Calculated properties

silanol-terminated SiO2(101) in the α-cristobalite structure, αOH = 4.9 OH/nm² (single silanols only), reaction O-Mn(EtCp)* + NH3 → O-Mn(NH2)* + EtCpH (co-reactant's ligand exchange; following O-H* + Mn(EtCp)2 → O-Mn(EtCp)* + EtCpH; the grafted Mn is bonded to one O and one OH of the surface), in-plane supercell area 1.63 nm² | transition-state theory on RPBE//r2SCAN+rVV10 (remark: r2SCAN+rVV10 missed its lab check on barriers; a lower path may exist) | log10 r (r in s⁻¹ per free site), from the gas phase at 1 Torr and 100 °C: -6.6 | log10 r (r in s⁻¹ per free site), from the gas phase at 1 Torr and 200 °C: -4.8 | log10 r (r in s⁻¹ per free site), from the gas phase at 1 Torr and 300 °C: -3.6 | log10 r (r in s⁻¹ per free site), from the gas phase at 1 Torr and 400 °C: -2.8 | log10 of the rate constant in s⁻¹ from the adsorbed state at 100 °C: 0.0 | log10 of the rate constant in s⁻¹ from the adsorbed state at 200 °C: 2.6
HfO2 [Pca21], Al on Hf's site next to F on O's site, charge -1, spin 1/2, on the O site with 3 Hf at a mean 2.10 Å, about C1 symmetry, nucleus: Al with 5 O at 1.89 to 2.00 Å and 1 F at 1.94 Å, part of the defect, 3.94 Å from the atom with the most spin | r2SCAN on HSE06 geometries (remark: this charge is never the stable one; the electron may be partly the host's own; the isotropic part lacks core polarization) | isotropic component of the aluminum-27 hyperfine interaction: -0.69 MHz | ²⁷Al dipolar hyperfine coupling b (A∥ = a_iso + 2b): -0.33 MHz